First-principles data

| formula | space group | case | method | remark | result |
|---|---|---|---|---|---|
| S4 Se4 Sn3 W1 | R3m, rhombohedral | - | SevenNet-l3i5 (machine-learned potential) | without LO-TO splitting | maximum zone-center phonon frequency (no LO-TO splitting) 315 cm-1 |
| Be2 S7 Zn5 | R3m, rhombohedral | (0001) biaxial strain, ε = +1% | r2SCAN+rVV10 | - | average volume per atom 18 A^3/atom |
| O4 Pb1 Pt1 | I4_1md, tetragonal | - | TM | - | E_f -0.7 eV/atom |
| MnPd2Al4 | R-3m | spins ferromagnetic | DFT (LDA) | doubtful: it includes the strain energy of another functional's geometry | E_f -0.6 eV/atom |
| Ga1 N4 Sc2 Y1 | Cm, monoclinic | - | DFT (r2SCAN) | - | transverse elastic wave velocity in the polycrystal 4.323 km s⁻¹; elastic-constant Debye temperature TD 626.4 K |
| Sc3GaAl2N6 | Cm | +1.6% uniaxial strain along [001], other dimensions held | BLYP | - | electron effective mass 0.85 m0 |
| Co4 Fe3 Ni1 | P-4m2, tetragonal | - | DFT (r2SCAN) | doubtful: it includes the strain energy of another functional's geometry | E_f 0.0 eV/atom |
| BaSrSbCl | R3m | - | SevenNet-0 (machine-learned potential) | - | Hill shear modulus 14.88 GPa; Young's modulus E in the Hill approximation 39.46 GPa; stiffness matrix element C11 43.65 GPa; stiffness matrix element C12 26.94 GPa; stiffness matrix element C13 34.36 GPa; stiffness matrix element C33 83.38 GPa |
| Al6 As3 In2 Sb5 | P3m1, trigonal | (0001) biaxial strain, ε = -1% | DFT (PBEsol) | - | E(ε) − E(0) 2.122 meV per atom; average of the two in-plane principal stresses (tension taken as positive) -1.211 GPa |
| NiGeF4 | C2/c | at 3 GPa | hybrid DFT (HSE06) | - | cell length a 6.896 angstrom; length of lattice vector b 10.79 angstrom; length of lattice vector c 4.997 angstrom; mass density 4.621 g/cm^3; average nearest-neighbor distance 2.020 angstrom; average distance from the Ni site to its 6 nearest neighbors 2.009 angstrom |
| In2 Nb1 O8 Sb1 | P2, monoclinic | - | WC | - | electron effective mass 0.36 m0 |
| La2 Mg1 Mn1 O6 | R-3, rhombohedral | - | hybrid DFT (HSE06) | - | maximum site-projected spin moment 2.703 μB |